{"compound": "oxygen vacancy containing a single hydrogen atom, low-density amorphous InGaZnO₄, 5.24 g/cc", "system": "local environment 2 Ga + 1 Zn, mean of 6 sites, EF at the CB minimum, energy references ½O₂ and ½H₂", "method": "HSE06 hybrid DFT", "remark": "a learned potential made the glass; not checked against measurements; some of its traps are shallow in r2SCAN, and may ionise in a larger cell", "formation energy in charge state -1 [eV]": 4.52}
{"compound": "single adatom of Ru on Cu(100) with one quarter of its top-layer sites taken by Zn", "method": "r2SCAN+rVV10", "remark": "the added element's arrangement is assumed", "adatom–surface-atom exchange energy [eV]": -0.899}
{"compound": "a-HfO₂ (6.7 OH/nm²)", "system": "reaction O-H* + MoO2Cl2 → O-MoO2Cl* + HCl at a full inhibitor layer of (dimethylamino)trimethylsilane (bound by SiMe3(NMe2) + H* → SiC3H9* + C2H7N; 2.5 per nm²), less one molecule per cell,, 1.19 nm² supercell, gas pressure 10 Pa", "method": "transition-state theory on rev-vdW-DF2//r2SCAN+rVV10", "remark": "not checked against measurements; one patch of a glass that a learned potential made; with estimated vibrations", "log10(net TOF / s⁻¹) at 250 °C, without competing reactions": 3.6, "log10(net TOF / s⁻¹) at 400 °C, without competing reactions": 2.5, "log10(net TOF / s⁻¹) at 550 °C, without competing reactions": 1.8}
{"compound": "aqueous cleavage of the Si-O bond of Si(C2H5)(OH)2-OSiH3 (a cluster model of a low-k film or a silane's monolayer) by H3PO4", "system": "3 additional explicit water molecules, 1 M etchant, associative mechanism", "method": "B3LYP-D4/C-PCM", "remark": "this method missed its lab check", "ΔG at 25 °C from the lower to the upper of the two points defining the ωB97M-V barrier [kJ mol⁻¹]": 80.4}
{"compound": "H2O2 adsorbed on bare Co(0001)", "system": "coverage 1.19 per nm², intact", "method": "RPBE", "remark": "at best metastable, as a reacted form is lower in r2SCAN+rVV10", "d_min(O_ads-Co_surf) [Å]": 2.27}
{"compound": "Si2N2O", "space_group": "Cmc21", "system": "Al on Si's site, in its lowest form at each charge", "method": "HSEsol", "remark": "the supercell may bias an open shell's anisotropy; not checked against measurements", "biaxial strain coefficient of the formation energy ((001) plane, tensile strain positive) in charge state +1, Fermi energy at the valence-band maximum [meV/%]": -49, "strain derivative of the defect formation energy under uniaxial tension along [100], charge state +1, Fermi level at the VBM [meV/%]": -27}
{"compound": "elementary step SiHCl₂* + * → SiCl₂* + H* on Ru(0001)", "method": "harmonic transition-state theory on optB88-vdW//rev-vdW-DF2", "remark": "the same calculation in rev-vdW-DF2 missed its lab check on barriers", "log10 kf(200 °C) in s⁻¹": 13.0, "log10 kf(300 °C) in s⁻¹": 13.1, "log10 kf(400 °C) in s⁻¹": 13.1, "log10 of the reverse rate coefficient in s⁻¹ per surface site at 300 °C, for unit coverages of the reacting species": 11.9}
{"compound": "monoclinic (P21/c) ZrO2 with Y on 6.25% of the cation sites, compensating vacancies on 1.56% of the O sites and uncompensated vacancies on 1.56% of the O sites", "system": "stress-free, one quasi-random Zr30Y2O62 cell", "method": "r2SCAN+rVV10", "remark": "not checked against measurements", "ΔE relative to the polar Pca2_1 phase [meV per formula unit]": -19.7}
{"compound": "a-SiO₂ (4.1 OH/nm²)", "system": "O atom (bonded to O and Si of the surface) of adsorbed atomic O, surface coverage 0.69 nm⁻²", "method": "PBEsol ΔSCF on r2SCAN+rVV10 geometries", "remark": "its lab check passed, but had no case like this; one small patch, and a learned potential made the glass; the surface is metastable, as it has a lower form; a bond of the surface opens; less sure, as electrons probably drifted into a level that the hole pulls down", "O 1s XPS peak position on a binding-energy scale zeroed at the adsorbate-free surface's vacuum level and calibrated with one measured line [eV]": 539.30, "O 1s chemical shift referenced to the substrate's own O 1s line [eV]": 1.14}
{"compound": "cubic Sc₂O₃", "system": "Cl interstitial defect", "method": "HSE06 hybrid DFT", "r_min(Cl–O), charge state q = +3 [Å]": 1.57, "r_min(Cl–O), charge state q = +1 [Å]": 1.65, "r_min(Cl–Sc), charge state q = -1 [Å]": 2.37}
{"compound": "(Ca, Ta)-codoped AlN in the rocksalt structure (25% and 12.5% of cation sites, respectively)", "system": "stress-free, Al₃₀Ca₁₂Ta₆N₄₈ SQS supercell, one configuration", "method": "GGA-PBEsol", "remark": "the same calculation in r2SCAN+rVV10 missed its lab check", "energy difference from the wurtzite phase, E − E_wurtzite [meV per formula unit]": 124.8}
{"compound": "single Rh adatom on the W(211) surface", "method": "GGA-PBEsol", "remark": "the same calculation in r2SCAN+rVV10 missed its lab check on metal adatoms", "atomic adsorption energy with respect to the isolated atom (negative means binding) [eV]": -7.305}
{"compound": "clean (001) surface of C54-TiSi₂", "system": "HfCl4 adsorbed on a full inhibitor layer of acetylacetone (enol) (bound by Hacac → C5H7O2* + H*; 2.6 per nm²), 1.57 nm² supercell", "method": "r2SCAN+rVV10", "remark": "the slab has a lower form", "closest approach of the molecule's Hf to any inhibitor C atom [Å]": 2.81, "height of the precursor's Hf relative to the undisturbed layer's topmost non-H atom [Å]": 1.8, "Bader charge of the adsorbate [e]": -0.08}
{"compound": "gaseous Zn(CH2tBu)Cl", "system": "name: chloro(neopentyl)zinc", "method": "ωB97M-V//ωB97X-D3(BJ)", "energy of the relaxed cation relative to the cation at the neutral geometry [eV]": -0.64}
{"compound": "Mo at the Σ5 [001] symmetric tilt grain boundary with (310) boundary plane in fcc Rh", "system": "solute in place of Rh, solute density per area 1.09 nm⁻²", "method": "LAK + Landauer transport", "remark": "the same calculation in r2SCAN missed its lab check on pure metals' clean boundaries; may not be converged", "solute-induced increase in specific grain boundary resistance [fΩ m²]": 0.032, "resistance–area product (RA) [fΩ m²]": 0.535, "average electron reflection coefficient [%]": 56.0, "areal Landauer conductance [×10¹⁵ S/m²]": 1.048}
{"compound": "Cl/Si(100)-(2×1) (1 ML, one Cl per dimer atom)", "system": "C atom (in C2H4O; bonded to H, O and C, and to Si of the surface) of reacted MeCHO (inserted into a surface Si-Si bond), surface coverage 0.85 nm⁻²", "method": "PBEsol ΔSCF on r2SCAN+rVV10 geometries", "remark": "not checked against measurements; other products may be lower", "core-level C 1s binding-energy shift (relative to C bonded to H, O and C in gaseous MeCHO) [eV]": -3.10}
{"compound": "pair of neutral Ca and Cu atoms in vacuum", "system": "lowest-lying state found, central collision (b = 0), energy in the centre-of-mass frame", "method": "scalar-relativistic Hartree-Fock", "remark": "not checked against measurements", "minimum internuclear distance at a collision energy of 3 eV [Å]": 1.927, "minimum internuclear distance at a collision energy of 10 eV [Å]": 1.528, "minimum internuclear distance at a collision energy of 30 eV [Å]": 1.226, "minimum internuclear distance at a collision energy of 100 eV [Å]": 0.937, "minimum internuclear distance at a collision energy of 300 eV [Å]": 0.708, "minimum internuclear distance at a collision energy of 1000 eV [Å]": 0.512}
{"compound": "AlN", "system": "nitrogen–aluminum divacancy, charge 0, atom: Al with 4 N at 1.81 to 2.28 Å, 2.6 Å from the defect", "method": "HSE06 ΔSCF on r2SCAN geometries", "remark": "such values missed their lab check, which had only other elements", "ΔEB(Al 2p) relative to the perfect crystal [eV]": 0.78}
{"compound": "the reaction SiI2CH2CHCH2* → SiICH2CHCH2* + I* on Si-terminated IrSi(011) (axes b < a < c)", "method": "harmonic transition-state theory on optB88-vdW//rev-vdW-DF2", "remark": "the same calculation in rev-vdW-DF2 missed its lab check on barriers; the saddle has no imaginary mode on a rigid slab", "log10 kf(200 °C) in s⁻¹": 11.0, "log10 kf(300 °C) in s⁻¹": 11.2, "log10 kf(400 °C) in s⁻¹": 11.4, "log10 of the reverse rate coefficient in s⁻¹ per surface site at 300 °C, for unit coverages of the reacting species": 7.1}
{"compound": "Ge-Ge bond oxidation by HO₂⁻ in water (Ge cluster model Ge(OH)₃-GeH₃)", "system": "with 3 extra water molecules treated explicitly, 1 mol L⁻¹ etchant, oxidation via a multistep mechanism", "method": "PBE0-D3(BJ)/SMD//B3LYP-D4", "remark": "this method missed its lab check", "reactant-complex free energy at 25 °C, referenced to the free reactants [kJ mol⁻¹]": 4.5, "Gibbs free energy of the first transition state (Ge-O bond formation) relative to the separated reactants at 25 °C [kJ mol⁻¹]": 27.5, "G(adduct intermediate) − G(separated reactants) at 25 °C [kJ mol⁻¹]": 10.0, "G(TS2) − G(separated reactants) at 25 °C (TS2: Ge–O formation, Ge–Ge and O–O cleavage, 2 H transfers) [kJ mol⁻¹]": 59.5, "relative free energy of the product complex (PC) at 25 °C, with the sum of the isolated reactants set to zero [kJ mol⁻¹]": -352.4}
{"compound": "reactant complex of the gas-phase oxidative addition Ru(C2H5)Cp(CO) + HCl → RuH(C2H5)CpCl(CO)", "system": "calculated as a singlet", "method": "ωB97X-D3(BJ)", "molar entropy at 298 K and 1 bar referenced to the isolated reactants [J/(mol K)]": -132.4, "Hirshfeld fragment charge (first reactant) [e]": 0.08}
{"compound": "AlF₃ in the amorphous phase", "system": "reaction Al* + 3 F* + 2 CH4(g) → Al vacancy + AlF(CH3)2(g) + 2 HF(g) at a top Al atom (originally bonded to 5 F), 1.39 nm² surface cell", "method": "r2SCAN+rVV10", "remark": "this method missed its lab check on which materials etch; one site of one small amorphous model", "overall energy of reaction per atom etched [eV]": 8.19}
{"compound": "clean RuAl(110)", "system": "surface Ru atom (bonded to 6 Al and 4 Ru, and to Si and Cl of the adsorbate; 0.2 Å above the adsorbate-free surface's top heavy atom; one of 2 alike) beside reacted SiMeCl3 (split into CH3Si (on Al and Ru) and 3 × Cl (on Al and Ru)), surface coverage 1.00 nm⁻²", "method": "RPBE ΔSCF on r2SCAN+rVV10 geometries", "remark": "its lab check passed, but had no case like this; its calibration, in a metal, may not carry over; other products may be lower", "binding energy of the Ru 3d5/2 photoemission line (zero at the Fermi level, calibrated using one measured line) [eV]": 279.13}
{"compound": "vacancy-compensated Y-doped Pca2₁ ZrO₂, Y on 12.5% of cation sites and vacancies on 3.12% of O sites", "system": "stress-free, Zr₂₈Y₄O₆₂ SQS supercell, one configuration", "method": "GGA-PBEsol", "remark": "a more distorted form of the stress-free polar phase is lower", "⟨ε^S⟩, static relative permittivity": 26.8, "direction-averaged optical permittivity": 5.28, "εaa(0) at fixed strain, a being the long axis": 21.8, "b-axis static k value at fixed strain": 26.9, "static dielectric constant along the polar c axis at fixed strain": 31.6}
{"compound": "the gas-phase dissociative ionization e⁻ + BH2(NH2) → BH(NH2)⁺ + H + 2 e⁻", "method": "PBE0-D3(BJ)//ωB97X-D3(BJ)", "remark": "not checked against measurements", "0 K thermochemical limit for the reaction [eV]": 11.38}
{"compound": "the gas-phase reaction Cu(iPr-amd)2 + H2O → Cu(OH)(iPr-amd) + HiPr-amd", "system": "iPr-amd: N,N'-diisopropylacetamidinato", "method": "r2SCAN-D4//PBE0-D3(BJ)", "remark": "not checked against measurements", "ΔH_298K for the reaction [kJ mol⁻¹]": 38.2}
{"compound": "Ni on an Al site at the Σ7 (321)[1̄11] symmetric tilt grain boundary of CsCl-structured NiAl", "system": "Al site at 0.5 Å from the GB plane, 1 antisite/0.92 nm²", "method": "r2SCAN meta-GGA", "remark": "not checked against measurements", "segregation energy from substitutional solution in the NiAl bulk (negative when the solute is bound) [eV]": -0.34}
{"compound": "Mo3Ni2N", "space_group": "P4132", "system": "r2SCAN structure", "method": "r2SCAN + Boltzmann transport with a constant mean free path", "remark": "not checked against measurements", "relative resistivity change in a transverse magnetic field (orbital effect, averaged over three axes, B times mean free path of 100 T nm) [%]": 2.6, "relative resistivity change in a transverse magnetic field (orbital effect, averaged over three axes, B times mean free path of 1000 T nm) [%]": 65, "longitudinal orbital MR ratio [ρ(B) − ρ(0)]/ρ(0) at Bℓ = 100 T nm, three-axis mean [%]": 1.6, "longitudinal orbital MR ratio [ρ(B) − ρ(0)]/ρ(0) at Bℓ = 1000 T nm, three-axis mean [%]": 23}
{"compound": "antipolar o-Hf₀.₅Zr₀.₅O₂ (Pbca) with 9.38% of cation sites occupied by Al and 9.38% by P", "system": "stress-free, Hf₁₃Zr₁₃Al₃P₃O₆₄ SQS supercell, one configuration", "method": "r2SCAN meta-GGA", "remark": "not checked against measurements", "shortest pseudocubic lattice parameter [Å]": 4.972, "intermediate axis length of the pseudocubic unit cell [Å]": 5.135, "maximum pseudocubic lattice parameter [Å]": 5.219}
{"compound": "homogeneous gas reaction in which MoOCl₄ and SiH₂I₂ swap ligands to yield MoOCl₃I and SiH₂ClI", "method": "CCSD(T)//ωB97X-D3(BJ)", "remark": "not checked against measurements", "298 K reaction enthalpy [kJ mol⁻¹]": -19.0}
{"compound": "RhCl(CO)₂* + AlI₂* -> Rh(CO)₂* + AlClI₂* on Al/Rh-terminated RhAl (110)", "method": "harmonic transition-state theory on optB88-vdW//rev-vdW-DF2", "remark": "the same calculation in rev-vdW-DF2 missed its lab check on barriers; a pose with a barely broken bond is lower; close to its periodic image, so may depend on the cell's size", "log10(kf/s⁻¹) at 200 °C, per site at unit coverages": 10.7, "log10(kf/s⁻¹) at 300 °C, per site at unit coverages": 11.1, "log10(kf/s⁻¹) at 400 °C, per site at unit coverages": 11.5, "log10 of the reverse rate coefficient in s⁻¹ per surface site at 300 °C, for unit coverages of the reacting species": 3.5}
{"compound": "surface reaction Al(N(CH₃)₂)(CH₃)(ads) → Al(CH₃)(ads) + N(CH₃)₂(ads) on the Al termination of Al₃Ta(110)", "method": "harmonic transition-state theory on r2SCAN+rVV10//rev-vdW-DF2", "remark": "the same calculation in rev-vdW-DF2 missed its lab check on barriers", "log10 kf(200 °C) in s⁻¹": 2.4, "log10 kf(300 °C) in s⁻¹": 4.3, "log10 kf(400 °C) in s⁻¹": 5.6, "log10 of the reverse rate coefficient in s⁻¹ per surface site at 300 °C, for unit coverages of the reacting species": 8.9}